First-principles data

| compound | case | functional | remark | result |
|---|---|---|---|---|
| oxygen at an interfacial interstitial position in the NiSi(101)/Si(111) contact | sheet concentration of 1.95×10¹⁴ atoms/cm² | r2SCAN | another sort of site lies lower; an idealized interface; this method failed its lab check | relative energy of an interstitial in bulk silicon (main interface site as zero) 0.60 eV; interfacial interstitial energy relative to the main interface site 0.00 eV; site energy w.r.t. the main interface site (substituting for Si, 1st NiSi atomic layer) -0.03 eV; energy change on moving from the main interface site to an interstitial site in the interior of NiSi 3.19 eV; dopant energy on the Ni sublattice deep inside NiSi, relative to the primary interface site 2.39 eV |
| ZnSe/Zn<sub>0.3125</sub>Mg<sub>0.6875</sub>S heterojunction, coherently strained to (001)-oriented GaAs | - | HSE06+SOC | - | electron barrier from the first layer into the second layer 0.403 eV; hole barrier from the first layer into the second layer 1.212 eV; calculated bandgap of the first layer 2.318 eV; calculated bandgap of the second layer 3.933 eV |